Calculated properties

r²SCAN+rVV10 gives LaSbAs (space group Cmce) a crystal density of 6.75 g cm⁻³, an energy relative to the most stable decomposition products of 37 meV/atom, a cohesion energy of 4.55 eV atom⁻¹ and a DOS at the Fermi level of 0.19 per eV per atom.
DFT (r2SCAN) gives yttrium hafnate (space group Cm) a crystal density of 7.70 g cm⁻³ and a cohesion energy of 7.55 eV atom⁻¹.
As measured, BaSO4 (barite, Pnma) has a formation enthalpy of -1465 kJ/mol (298 K). hybrid DFT (HSE06) gives barium sulfate (space group Imma) an E_f of -2.3 eV atom⁻¹.
DFT (r2SCAN) predicts that Ba3Tc2O7 (space group I4/mmm) has a net magnetic moment μ of 0.0 μ_B/atom.
DFT (r2SCAN) predicts that GdHfH4 (space group P4/mmm) has a maximum on-site magnetic moment of 6.89 μB, a magnetic polarization J of 1.36 T, a magnitude of the spin polarisation of the Fermi-level density of states of 22 % and an energy of the lowest non-ferromagnetic order relative to the ferromagnetic state of 8 meV per magnetic atom.
DFT (r2SCAN) gives Ca2PbCl6 (space group R-3m) an ε∞ (r2SCAN) of 3.06.
DFT (r2SCAN) predicts that LiCoGe (space group Pnma) has an average volume per atom of 14 Å3/atom.
DFT (r2SCAN) gives BaAgF4 (space group Cmc2_1) a maximum on-site magnetic moment of 0.43 μB, a magnetic polarization J of 0.00 T and an energy of the lowest non-ferromagnetic order relative to the ferromagnetic state of -66 meV per magnetic atom.